Simulation summary

compound  case  method  remark  hole optical effective mass [mₑ]  unscreened plasma frequency [eV]
InAlP₂ (P-4m2) with 6.25% of the P sites occupied by C (1.4×10²¹ cm⁻³)  ordered alloy, periodic array of neutral dopants, at the undoped r2SCAN lattice, no spin-orbit coupling  r²SCAN  the same calculation in HSE06 missed its lab check  0.720  1.61
Be-substituted BAs (F-43m, B-site dopant fraction 6.25%, dopant concentration 2.3×10²¹ cm⁻³)  periodic array of neutral dopants, at the undoped r2SCAN lattice, no spin-orbit coupling  LAK on r²SCAN geometries  the same calculation in HSE06 missed its lab check  0.395  2.82
GaAlAs₂:Mg (P-4m2, [Mg] = 3.4×10²⁰ cm⁻³, 3.12% of Al sites)  ordered alloy, periodic array of neutral dopants, at the undoped r2SCAN lattice, no spin-orbit coupling  TASK on r²SCAN geometries  the same calculation in HSE06 missed its lab check  0.495  0.976
BAs (F-43m) with Zn on 6.25% of the B sites (2.3×10²¹ cm⁻³)  periodic array of neutral dopants, at the undoped r2SCAN lattice, no spin-orbit coupling  LAK on r²SCAN geometries  the same calculation in HSE06 missed its lab check; the mass is rough, as the band is strongly mixed  0.405  2.79
GaAlAs2 (P-4m2) with Mg on 6.25% of the Ga sites (6.8×10²⁰ cm⁻³)  ordered alloy, periodic array of neutral dopants, at the undoped r2SCAN lattice, no spin-orbit coupling  TASK on r²SCAN geometries  the same calculation in HSE06 missed its lab check  0.506  1.37
SiGe:V (F-43m, N_V = 3.7×10²⁰ cm⁻³, 1.56% of Ge sites)  ordered alloy, periodic array of neutral dopants, at the undoped r2SCAN lattice, no spin-orbit coupling  TASK on r²SCAN geometries  the same calculation in HSE06 missed its lab check  0.363  1.18
InAlP2 (P-4m2) with Mg on 6.25% of the Al sites (6.8×10²⁰ cm⁻³)  ordered alloy, periodic array of neutral dopants, at the undoped r2SCAN lattice, no spin-orbit coupling  TASK on r²SCAN geometries  the same calculation in HSE06 missed its lab check  0.667  1.19